Calculated properties

compound & case & theory & remark & result \\
\hline
non-crystalline Zr2Al2O7 & reaction Al-O + HCl → Al-Cl + H-O of one molecule with one Al-O bond, at one 2.08 Å bond picked as typical, with the attacked Al bonded to 5 O, and the leaving O to 2 Al and 2 Zr at angles of 91°, 94° and 109° to the bond & PBE0-D3(BJ) on r2SCAN+rVV10 geometries & the same calculation in r2SCAN+rVV10 missed its lab check on reaction energies; a learned potential made the glass; other bonds change too; the search is unsure in glasses with a metal; the molecule falls apart with no barrier & net reaction energy E_rxn (reference: molecule in vacuum and empty glass matrix, negative values favorable) 1.58 eV \\
dissociation of adsorbed Si3H8 into adsorbed SiH3SiHSiH3 and H on the Br-covered, Si-terminated Mo3Si(110) surface (7.4 Br nm⁻²) & 1.35 nm² cell & rev-vdW-DF2 & not checked against measurements; it may split as it lands; the layer rearranges into a higher form than its reference, and a lower one may exist & surface reaction energy ΔE, each adsorbate in its own cell 0.66 eV \\
reaction Al(N(CH3)2)(Cp)* → Al(N(CH3)2)* + (Cp)* on Al/Cu-terminated θ-CuAl2(101) & - & optB88-vdW//rev-vdW-DF2 & this method puts whole depositions too far uphill & surface reaction energy ΔE, each adsorbate in its own cell 0.29 eV \\
elementary step CH3N(CH3)CH2CHNCH2* + * → CH3N(CH3)CH2CHNCH* + H* on NiAl(100) with Al termination & - & RPBE//rev-vdW-DF2 & not checked against measurements & surface reaction energy ΔE, each adsorbate in its own cell -0.02 eV \\